Computed values

1. Zr-Rh compound Zr₃Rh (I4̄2m): r2SCAN minimum zirconium–rhodium bond distance d_min 2.70 Å
2. La-Fe-In compound LaFeIn₅ (P4/mmm): r2SCAN minimum iron–indium bond distance d_min 2.77 Å, minimum lanthanum–indium bond distance d_min 3.33 Å
3. lanthanum iron boride (La₃Fe₇B₂) (R3̄m): r2SCAN minimum iron–boron bond distance d_min 2.13 Å, nearest-neighbour Fe–Fe distance 2.58 Å, minimum lanthanum–iron bond distance d_min 3.06 Å
4. Cs2MgHF3 (Immm): r2SCAN minimum magnesium–fluorine bond distance d_min 1.97 Å, minimum magnesium–hydrogen bond distance d_min 2.12 Å, minimum cesium–fluorine bond distance d_min 2.99 Å
5. Ca3Fe3(AsO4)4 (P21/c): r²SCAN+U minimum arsenic–oxygen bond distance d_min 1.66 Å, minimum iron–oxygen bond distance d_min 2.00 Å, minimum calcium–oxygen bond distance d_min 2.28 Å
6. Ba20As11 (P-1): r²SCAN+rVV10 minimum barium–arsenic bond distance d_min 3.22 Å
7. C17H16BrNO3S (P-1): r²SCAN+rVV10 minimum carbon–hydrogen bond distance d_min 1.08 Å, nearest-neighbour C–C distance 1.38 Å, minimum carbon–nitrogen bond distance d_min 1.40 Å, minimum carbon–oxygen bond distance d_min 1.41 Å, minimum oxygen–sulfur bond distance d_min 1.44 Å, minimum carbon–bromine bond distance d_min 1.90 Å
8. C₁₄H₂₀O₃S (C2): r²SCAN+rVV10 minimum carbon–hydrogen bond distance d_min 1.08 Å, minimum carbon–oxygen bond distance d_min 1.38 Å, nearest-neighbour C–C distance 1.39 Å, minimum oxygen–sulfur bond distance d_min 1.45 Å
9. Au-Zn compound Au₃Zn₁₃ (Amm2): r2SCAN minimum gold–zinc bond distance d_min 2.68 Å, nearest-neighbour Zn–Zn distance 2.68 Å
10. C6H18CoHgN4Sb2Se5 (P-1): r²SCAN+rVV10 minimum nitrogen–hydrogen bond distance d_min 1.02 Å, minimum hydrogen–carbon bond distance d_min 1.09 Å, minimum nitrogen–carbon bond distance d_min 1.47 Å, minimum nitrogen–cobalt bond distance d_min 2.06 Å, minimum cobalt–selenium bond distance d_min 2.47 Å, minimum hydrogen–selenium bond distance d_min 2.54 Å
11. CaPd2Al (R-3m): r2SCAN minimum palladium–aluminum bond distance d_min 2.57 Å, minimum calcium–palladium bond distance d_min 3.00 Å
12. La2ScIr4Sb3 (P-4m2): r2SCAN minimum iridium–antimony bond distance d_min 2.60 Å, minimum scandium–iridium bond distance d_min 2.70 Å, minimum lanthanum–antimony bond distance d_min 3.32 Å